Within HSE06, a dangling bond of Si3≡C• type near the SiO$_2$ interface with both polar faces of 4H-SiC (model 2) (4H-SiC(000$\bar{1}$) C-face/SiO$_2$, interface no. 2, 1.0 Å on the semiconductor side) (remark: one site in one model) is found to have a total spin magnetic moment (q = -1) of 0.00 μ_B, a closest-neighbor bond length of the C atom, to Si, charge state -1 of 1.793 angstrom and an IAO partial charge on C (charge state -1) of -1.20 e. Within HSE06, a Si DB with three O nearest neighbours near the Si(111)/SiO$_2$ interface (model #2) (1.2 Å into the a-SiO$_2$ from interface 1) (remark: one site in one model) is found to have a total spin magnetic moment (q = +1) of 0.00 μ_B, a closest-neighbor bond length of the Si atom, to O, charge state +1 of 1.579 angstrom and an IAO partial charge on Si (charge state +1) of 1.82 e. Within HSE06, a-SiO$_2$/a-InGaZnO$_4$ interface with a nearby oxygen vacancy (layer: amorphous SiO$_2$, distance from interface 2: 0.1 Å, bonded atoms: 2 In + 1 Si) (remark: one site in one model) is found to have a total spin magnetic moment (q = +1) of 1 μ_B, a minimum In–In distance across the vacancy (q = +1) of 3.73 angstrom and a Hirshfeld spin on the main spin-bearing atom, Si, q = +1 of 0.49 μ_B. In substitutional at the Mo site of freestanding single-layer 2H-MoSe$_2$ was studied in HSE06 (remark: the spin is unsure; such sites, shapes and spins missed their lab check), where its net spin magnetic moment (q = +1) equals 2 μ_B and its net spin magnetic moment (q = 0) equals 3 μ_B.